Computed values

[transition-state theory on HSE06-D3(BJ)//r2SCAN+rVV10] amorphous Si3N4 with 4.3 NH2 and 4.3 NH per nm², carrying the product of N-H* + Ru(dmpd)2 → N-Ru(dmpd)* + Hdmpd, reaction Ru(dmpd)* + H2 → RuH(dmpd)* + H* (with that H on an atom that held the fragment), 1.16 nm² cell, gas at 10 Pa (remark: not checked against measurements; its edge-sharing tetrahedra may be unusually reactive; one patch of a glass that a learned potential made; the precursor's own reaction is doubtful; the slab has a lower form): Arrhenius activation energy of the reaction from the adsorbed state (250 °C) = 0.44 eV, log10 of the rate constant of the reaction from the adsorbed state in s⁻¹ (250 °C) = 8.8, log10 of the reverse rate constant in s⁻¹ (250 °C) = 7.1, log10 of the forward rate per site in s⁻¹, ignoring the reverse reaction (250 °C) = -0.7
[r2SCAN+rVV10] Mo(110) (clean surface), reaction MoCl5 → MoCl4* + Cl* at a full inhibitor layer of (dimethylamino)dimethyl(octyl)silane (bound by SiMe2(nOct)(NMe2) → SiC12H28N* + ½ H2; 2.6 per nm²), 1.54 nm² cell (remark: not checked against measurements; a product has no bond to the surface, and might desorb): reaction energy (from the separated reactants to the adsorbed products) = -2.94 eV